Calculated properties

Compound & Case & Theory & Remark & Result \\
\hline
CH$_3$CCH(ads) on Ru(10$\bar{1}$5) & - & detailed balance with unit sticking on RPBE//rev-vdW-DF2 & the same calculation in rev-vdW-DF2 missed its lab check on binding energies & base-10 logarithm of the desorption rate constant in s⁻¹ at 200 °C -6.2; base-10 logarithm of the desorption rate constant in s⁻¹ at 300 °C -2.2; base-10 logarithm of the desorption rate constant in s⁻¹ at 400 °C 0.7 \\
bare TiN(100) surface & MoCl5 adsorbed on a full inhibitor layer of 1,3-dimethylimidazol-2-ylidene (bound by IMe → C5H7N2* + ½ H2; 3.4 per nm²), less one molecule per cell,, 1.78 nm² cell & r²SCAN+rVV10 & not checked against measurements; its electronic state is in doubt & E$_{ads}$ of the molecule (negative = bound) -5.93 eV \\
gaseous NHCl2 & name: dichloroamine & CCSD(T)//ωB97X-D3(BJ) & not checked against measurements & adiabatic ionization energy 9.61 eV; adiabatic EA with the anion optimized to a complex of weakly interacting fragments 2.28 eV; anion vertical detachment energy (anion consists of loosely bound fragments) 4.31 eV \\
(110)-oriented silicon terminated with one hydrogen per topmost surface atom & reaction Si-H* + BCl3 → Si-Cl* + BHCl2, 1.25 nm² cell & r²SCAN+rVV10 & not checked against measurements & ΔE$_{rxn}$ (separated reactants → adsorbed products) -0.41 eV; overall reaction energy, separated reactants to separated products -0.20 eV; energy of desorption of the volatile product 0.21 eV \\